Calculated properties

Task: estimate the SCAN+rVV10 result for AlB2-type NbB2.
Answer: DOS within ~0.4 eV of E_F 0.330 states/eV per atom

Task: estimate the GGA-PBEsol result for the (010) surface of WRuO4 in Cmmm (10.3 Å film).
Answer: surface energy 1.22 J m-2

Task: estimate the r²SCAN result for a film with its surfaces parallel to the (010) planes of GaAlN2 (~8 Å thick, outermost Ga replaced by B).
Answer: electron affinity 3.52 eV

Q: What does r²SCAN give for the (001) RhPt2 surface in No. 141 (thickness t = 17.4 Å)?
A: The work function Φ is 5.46 eV.

Q: What does HISS give for the (100) TiPt3 surface in No. 139 (thickness t = 7.8 Å) (remark: doubtful: it includes the strain energy of another functional's geometry)?
A: The surface energy is 2.58 J m-2.

Task: estimate the DD-r2SCANH result for Cs5Nb2S4Br9 in Immm.
Answer: computed max. energy gap near E_F 4.289 eV and computed HOMO-LUMO gap 4.289 eV

Task: estimate the GGA-PBEsol result for Cs2La2SSe3 in No. 156.
Answer: bulk modulus K 36 GPa

Q: What does HSE06+D3(BJ) give for TaMo3Se7Cl in No. 1 (intermediate pair configuration) (remark: doubtful: it includes the strain energy of another functional's geometry)?
A: The pair interaction energy (negative = attractive) is 0.753 eV.

Task: estimate the PET-MAD-S 1.6 (machine-learned potential) result for Ba6GaBi2 in No. 189.
Answer: modulus of rigidity (Hill average) 12.15 GPa, Young's modulus (Voigt–Reuss–Hill average) 30.86 GPa, stiffness matrix element C11 38.82 GPa, stiffness matrix element C12 17.24 GPa, stiffness matrix element C13 12.75 GPa and stiffness matrix element C33 38.09 GPa

Task: estimate the LDA result for IrCoPtAl in No. 99 (remark: doubtful: it includes the strain energy of another functional's geometry).
Answer: ΔE_f -0.43 eV per atom

Task: estimate the TM result for a neutral V_Te center in Mg2TeO5 in No. 15 (simulation box of 48 atoms).
Answer: total spin magnetic moment of the cell 6.003 Bohr magnetons and largest atomic spin magnetic moment 0.986 Bohr magnetons

Q: What does r²SCAN give for Ge3Si3N8 in No. 174?
A: The computed max. energy gap near E_F is 3.762 eV and the computed HOMO-LUMO gap is 3.762 eV.